Computed values

| compound | space group | system | functional | remark | result |
|---|---|---|---|---|---|
| adsorbed AlHI2 on Al/Ir-terminated IrAl(110) | - | - | detailed balance with unit sticking on rev-vdW-DF2 | this method missed its lab check on binding energies; a bond is so stretched that an adsorbate may be little more than its pieces; some starts fell apart, so it may be short-lived | log10 k_des (s⁻¹) at 200 °C -17.0; log10 k_des (s⁻¹) at 300 °C -11.1; log10 k_des (s⁻¹) at 400 °C -7.0 |
| bare Rh(111) | - | Cl atom (bonded to 3 Rh of the surface) of reacted WCl6 (split into Cl5W (on Rh) and Cl (on Rh)), coverage 1.01 per nm² | RPBE ΔSCF on r2SCAN+rVV10 geometries | its lab check passed, but had no case like this; other products may be lower | Cl 2p3/2 core-level binding energy (CLBE, Fermi-level reference, aligned to one measured peak) 198.62 eV |
| interstitial H in amorphous In-Ga-Zn oxide (In:Ga:Zn = 2:2:1) | - | mean over sites | HSE06 | a learned potential made the glass; not checked against measurements; some of its traps are shallow in r2SCAN, and may ionise in a larger cell | reaction energy ΔE for converting the hydride to OH beside two trapped electrons in the -1 charge state -0.56 eV |
| tetragonal (P42/nmc) HfO2 with Y on 12.5% of the cation sites and compensating vacancies on 3.12% of the O sites, with the dopants filling adjacent cation planes in turn, normal to the polar phase's a axis | - | Hf28Y4O62 periodic cell, no epitaxial constraint, relaxed lattice | r2SCAN+rVV10 | not checked against measurements; the tetragonal cell is distorted, and is tetragonal only on average | average high-frequency dielectric constant ε∞ 4.62 |
| amorphous InGaZnO4 | - | O atom (bonded to 2 Ga and 2 Zn; 2.68 Å from the defect) at an O vacancy holding one H (charge +1; as H on metal; the missing O was bonded to 2 Ga and 1 Zn; nearest metals Zn at 2.2 Å, Ga at 2.2 Å, Ga at 2.4 Å, Zn at 2.8 Å and Ga at 3.2 Å) | r2SCAN | not checked against measurements; a learned potential made the glass; without the cell's charged background, about 0.2 eV higher per unit of positive charge; with the core hole its sign may differ | O 1s XPS binding energy shift (initial-state approximation) referenced to the mean of all O sites in the defect-free film 1.00 eV; change in the atom's initial-state O 1s binding energy on introducing the defect 0.40 eV |
| hydrogen-passivated Si(100)-2×1 surface with one hydrogen atom on each dimer atom | - | etch step (*Si)2(*SiH)SiH + HCl(g) → (*Si)2SiHCl + *SiH2 (HCl breaking the Si-Si dimer bond; biaxially strained by -2%), A_cell = 1.14 nm² | HSE06-D3(BJ)//r2SCAN+rVV10 | not checked against measurements | reactant adsorption energy (negative if bound) -0.18 eV; reaction energy from separated reactants to product -0.88 eV |
| α-cristobalite SiO2(101) with 4.9 single silanols per nm² | - | Zr atom (in Cl3Zr; bonded to 3 Cl, and to 2 O of the surface) of the adsorbed product of the step O-SiMe3* + ZrCl4 → O-ZrCl3* + SiMe3Cl (earlier: SiMe3(NMe2) binds at O-H and loses NMe2 as HNMe2), coverage 0.61 per nm² | HSE06 ΔSCF on r2SCAN+rVV10 geometries | its lab check passed, but had no case like this; its calibration, in a metal, may not carry over; the product may have lower forms; less sure for a transition metal in a compound | zirconium 3d5/2 ionisation energy referred to the adsorbate-free surface's vacuum level after calibration against a single measured line 188.50 eV |
| gaseous BH(OMe)2 | - | name: dimethoxyborane | binary-encounter-Bethe (BEB) theory on Hartree-Fock orbitals with an ωB97M-V threshold | not checked against measurements | total electron-impact ionization cross section Q_ion(12 eV) 0.105 Å²; total electron-impact ionization cross section Q_ion(15 eV) 0.674 Å²; total electron-impact ionization cross section Q_ion(20 eV) 2.48 Å²; total electron-impact ionization cross section Q_ion(30 eV) 5.87 Å²; total electron-impact ionization cross section Q_ion(50 eV) 9.08 Å²; total electron-impact ionization cross section Q_ion(70 eV) 10.1 Å² |
| the reaction CH3* → CH2* + H* on Al/Sc-terminated Al3Sc(111) | - | - | r2SCAN+rVV10//rev-vdW-DF2 | not checked against measurements | reaction energy at infinite separation of the adsorbed species -0.38 eV |
| Ru(EtCp) adsorbed on Ru/Si-terminated CsCl-type RuSi(110) | - | - | r2SCAN+rVV10//rev-vdW-DF2 | the same calculation in rev-vdW-DF2 missed its lab check | formation energy referenced to solid Ru and gas-phase CH4 and H2 6.96 eV |
| bixbyite In2O3 | Ia-3 | C on O's site | DD-RSH-CAM | a further charge may be stable | highest thermodynamically stable charge state 4 e; lowest stable net charge -1 e |
| V_O in a-In-Ga-Zn-O (In:Ga:Zn = 1:1:4) | - | mean over 5 sites with 4 Zn around the O site, Fermi level at the conduction band minimum, against ½O2 | HSE06 | a learned potential made the glass; not checked against measurements; some of its traps are shallow in r2SCAN, and may ionise in a larger cell | energy of formation for charge state 0 3.69 eV |